crystal  space group  system  theory  remark  maximum zone-center phonon frequency (no LO-TO splitting) [cm-1]
GaPd₆Y  P4/mmm  -  PBEsol  without LO-TO splitting  215
Cd₂NiRh  P4/mmm  -  PBEsol  without LO-TO splitting  230
Bi2O2S  P-3m1  -1% biaxial strain in the (0001) plane  r²SCAN  without LO-TO splitting  388
PdRhBa₂  R3m  +1.5% uniaxial strain along [1-100]  r²SCAN  without LO-TO splitting  205
CdCsP  P6₃/mmc  -  PBEsol+D3(BJ)  without LO-TO splitting  288
MgZnO2  I41/amd  on the lattice of MgNiO2  PBEsol  without LO-TO splitting  529
HgMgS₂  R3̄m  -  SG4  without LO-TO splitting  383
Ba₂SH₂  P3̄m1  -  PET-OMAD-S (machine-learned potential)  without LO-TO splitting  721